W (110), bare, inhibitor layer of trichloro(propyl)silane (bound by Si(nPr)Cl3 → SiC3H7* + 3 Cl*), 1.48 nm² cell by rev-vdW-DF2//r2SCAN+rVV10 (remark: r2SCAN+rVV10 missed its lab check on layers' densities and losses; its electronic state is in doubt) -> differential reaction energy per molecule between coverages of 1.3 and 2 nm⁻² -3.39 eV
In-Ga-Zn oxide (amorphous, 5:1:6 metal atomic ratio), O atom (of a hydroxyl; neighbours Zn at 2.01 Å (which has 4 O), In at 2.17 Å (5 O), Zn at 2.32 Å (5 O); H at 0.990 Å; 0.99 Å from the defect) at interstitial H (charge +1; as a hydroxyl; nearest metals Zn at 2.4 Å, Zn at 2.4 Å, In at 2.5 Å, Zn at 2.8 Å and In at 2.9 Å), 1 eV broadening, energy scale calibrated to ZnO's measured peak by r2SCAN with a full core hole (remark: such values missed their lab check; a learned potential made the glass) -> O K-edge XANES onset energy at σ = 0.25 Mb 533.19 eV, normalized first moment of the O K-edge XAS spectrum over 528–548 eV 539.40 eV, location of the 1st of 3 maxima in the O K-edge absorption cross-section 537.3 eV, O K-edge photoabsorption peak location (no. 2 of 3) 539.6 eV, O K-edge XANES peak position (peak 3 of 3) 544.9 eV
In-Ga-Zn oxide (amorphous, 2:1:2 metal atomic ratio), O atom (neighbours Zn at 1.90 Å (which has 3 O), In at 2.07 Å (5 O), In at 2.07 Å (4 O); 3.07 Å from the defect) at an O vacancy (charge +1; the missing O was bonded to 1 In and 3 Zn; nearest metals Zn at 1.6 Å, Zn at 1.9 Å, In at 2.5 Å, Zn at 3.2 Å and Zn at 3.5 Å) by LAK on r2SCAN geometries (remark: not checked against measurements; a learned potential made the glass; this form is never the stable one in HSE06) -> ¹⁷O a_iso -26.3 MHz, principal ¹⁷O hyperfine coupling constant of smallest magnitude -20.0 MHz, intermediate-magnitude principal value of the ¹⁷O hyperfine tensor -20.2 MHz, largest-magnitude principal value of the ¹⁷O hyperfine tensor -38.8 MHz
ZnTe (space group F-43m), Co on Zn's site at the intrinsic stacking fault on (111), charge 0 by r²SCAN (remark: not checked against measurements) -> segregation energy at the site closest to the fault plane (negative = bound) 0.023 eV, segregation energy at the lowest-energy site near the fault (negative = bound) 0.006 eV, Δγ per 1% of sites (dilute random solution estimate) 0.4 mJ/m²
α-quartz SiO2 (space group P3221), Sn on Si's site next to interstitial H, charge -1, atom: O with 1 H at 0.99 Å and 1 Si at 1.58 Å, 1.0 Å from the defect by HSE06 ΔSCF on r2SCAN geometries (remark: such values missed their lab check) -> ΔE_B(O 1s) relative to the perfect crystal -2.02 eV
In-Ga-Zn oxide (amorphous, 4:2:3 metal atomic ratio), O atom (bonded to 3 In; 3.61 Å from the defect) at interstitial H (charge -1; as H on metal; nearest metals In at 1.9 Å, In at 2.1 Å, In at 3.0 Å, Zn at 3.3 Å and Ga at 3.6 Å) by LAK on r2SCAN geometries (remark: such values missed their lab check; a learned potential made the glass; usually not the lowest form at this charge) -> ¹⁷O quadrupole coupling constant (C_Q) 5.29 MHz
decomposition of adsorbed CCHCHC(C)C to adsorbed CCHCHCC and adsorbed atomic carbon on the Ru(10-15) surface by optB88-vdW//rev-vdW-DF2 (remark: not checked against measurements) -> reaction energy E_rxn, non-interacting separate adsorbates -0.91 eV
Sb adatom on bare TiN(100) by r2SCAN+rVV10 -> shortest distance to an N atom at the most stable adsorption site 2.13 Å, height h at the preferred adsorption site, above the top atom of the clean surface 2.00 Å, Bader charge in the ground-state adsorption site -0.26 e, absolute value of the Hirshfeld-projected spin moment on the adatom, most stable site 0.00 Bohr magnetons
gaseous SiOCl2, name: dichlorooxosilicon by r2SCAN-D4//ωB97X-D3(BJ) -> adiabatic ionisation energy 10.51 eV
the reaction SiI3OCH3* → CH3O* + SiI3* on Si-terminated TaSi2(10-12) by r2SCAN+rVV10//rev-vdW-DF2 (remark: the same calculation in rev-vdW-DF2 missed its lab check; the path may rise further; only an estimate, as no saddle converged; further bonds break past the saddle) -> transition-state energy relative to the adsorbed reactant 0.42 eV, apparent activation energy relative to the gas-phase reactant -0.29 eV
gas-phase dissociation W(CO)4(CNMe) → W(CO)4 + CNMe, CNMe: methyl isocyanide by r2SCAN-D4//ωB97X-D3(BJ) (remark: not checked against measurements) -> dissociation energy at 0 K 2.28 eV
silicon (100)-(2×1) surface with one NH2 group and one hydrogen atom per dimer and the groups lined up on one side of the row, band of the wag of NH2 bonded to Hf and Si (one mode per cell) at the reacting site after the step N-H* + HfCl4 → N-HfCl3* + HCl, 1.2 nm² cell by rev-vdW-DF2 (remark: the product may have lower forms) -> harmonic vibrational frequency 924 cm^-1
copper (space group Fm-3m, No. 225), In_{Cu} center by LAK + defect scattering theory -> dilute-limit defect resistivity per at.% 0.925 μΩ cm per at.%
a-Ga-Zn-O (cation ratio Ga:Zn = 2:1), O atom (bonded to 3 Ga; 2.78 Å from the defect) at interstitial H (charge -1; as H on metal; nearest metals Ga at 1.6 Å, Ga at 1.9 Å, Ga at 2.6 Å, Zn at 2.7 Å and Zn at 3.2 Å) by HSE06 on r2SCAN geometries (remark: such values missed their lab check; a learned potential made the glass; usually not the lowest form at this charge) -> ¹⁷O quadrupole coupling constant (C_Q) 6.10 MHz
In-Ga-Zn oxide (amorphous, 3:1:1 metal atomic ratio), O atom (bonded to 3 In; 1.73 Å from the defect) at interstitial H (charge -1; as a hydroxyl; nearest metals In at 2.4 Å, In at 2.5 Å, In at 2.9 Å, Ga at 2.9 Å and Ga at 3.3 Å) by HSE06 on r2SCAN geometries (remark: such values missed their lab check; a learned potential made the glass; metals trap two of the electrons, and in HSE06 such forms are almost never as stable as charge +1; the sign means little, as η is near 1) -> ¹⁷O quadrupole coupling constant (C_Q) -1.54 MHz
aqueous conversion of [Ta(NH2O)(OH)4(H2O)] (pentagonal bipyramidal, singlet, ligand bound by 1 O on N and 1 amine N) to [Ta(NH2OH)(OH)5] (octahedral, singlet, ligand bound by 1 O on N, protonated at amine N), balanced by liquid water; ligand, in any protonation state: hydroxylamine by ωB97M-V/SMD//B3LYP-D4 with 12 explicit outer waters and a learned potential's vibrations (remark: not checked against measurements; unsure by about 10 kJ/mol) -> standard Gibbs energy change at 25 °C 9.0 kJ/mol